DFT results

PuBi2 (Cmcm) | r2SCAN+rVV10 | Pu-projected spin moment magnitude from a calculation with spin-orbit coupling: 5.05 Bohr magnetons
Mg₂Ir₃Zn (No. 194) | DFT-r2SCAN | Ir-projected spin moment magnitude from a calculation with spin-orbit coupling: 0.00 Bohr magnetons
CePtSnH2 (P63/mmc) | DFT-r2SCAN | Ce-projected spin moment magnitude from a calculation with spin-orbit coupling: 0.93 Bohr magnetons | total m_s (with SOC): 0.98 μB per formula unit
CaUSbO₂ (No. 107) | DFT-r2SCAN | U-projected spin moment magnitude from a calculation with spin-orbit coupling: 1.24 Bohr magnetons
VSeI (No. 119) | r2SCAN+rVV10 | V-projected spin moment magnitude from a calculation with spin-orbit coupling: 1.86 Bohr magnetons
URu₂Si₂ (No. 139) | DFT-r2SCAN | U-projected spin moment magnitude from a calculation with spin-orbit coupling: 2.08 Bohr magnetons | total m_s (with SOC): 2.11 μB per formula unit
Cs2TlMoF6 (Fm-3m) | r2SCAN+U | Mo-projected spin moment magnitude from a calculation with spin-orbit coupling: 1.74 Bohr magnetons | total m_s (with SOC): 3.00 μB per formula unit
CsMnNpS₃ (No. 11) | r2SCAN+rVV10 | Mn-projected spin moment magnitude from a calculation with spin-orbit coupling: 3.90 Bohr magnetons | Np-projected spin moment magnitude from a calculation with spin-orbit coupling: 3.39 Bohr magnetons
Cs₃AcPu₂Te₆ (No. 12) | r2SCAN+rVV10 | Pu-projected spin moment magnitude from a calculation with spin-orbit coupling: 4.81 Bohr magnetons
Cu₃FeCmTi₃O₁₂ (No. 148) | r2SCAN+U | Cu-projected spin moment magnitude from a calculation with spin-orbit coupling: 0.64 Bohr magnetons | Fe-projected spin moment magnitude from a calculation with spin-orbit coupling: 3.99 Bohr magnetons | absolute local spin moment on curium including SOC: 6.42 Bohr magnetons | total m_s (with SOC): 8.83 μB per formula unit
Ba₂CaBi₂CuF₁₄ (No. 15) | DFT-r2SCAN | Cu-projected spin moment magnitude from a calculation with spin-orbit coupling: 0.77 Bohr magnetons | total m_s (with SOC): 1.00 μB per formula unit
Rb₂BaMnI₆ (No. 148) | r2SCAN+U+rVV10 | Mn-projected spin moment magnitude from a calculation with spin-orbit coupling: 4.63 Bohr magnetons
Y6NiSb2 (P-62m) | r2SCAN+rVV10 | Ni-projected spin moment magnitude from a calculation with spin-orbit coupling: 0.22 Bohr magnetons | total m_s (with SOC): 4.52 μB per formula unit
LaGd2Mg3Ir3 (Amm2) | DFT-r2SCAN | Gd-projected spin moment magnitude from a calculation with spin-orbit coupling: 7.06 Bohr magnetons
TlNiOs2O8 (P-3) | r2SCAN+U | Ni-projected spin moment magnitude from a calculation with spin-orbit coupling: 1.58 Bohr magnetons | Os-projected spin moment magnitude from a calculation with spin-orbit coupling: 0.45 Bohr magnetons | total m_s (with SOC): 0.93 μB per formula unit
Hf₅ZrCo₆ (No. 71) | DFT-r2SCAN | Hf-projected spin moment magnitude from a calculation with spin-orbit coupling: 0.19 Bohr magnetons | Zr-projected spin moment magnitude from a calculation with spin-orbit coupling: 0.20 Bohr magnetons | Co-projected spin moment magnitude from a calculation with spin-orbit coupling: 1.45 Bohr magnetons | total m_s (with SOC): 5.81 μB per formula unit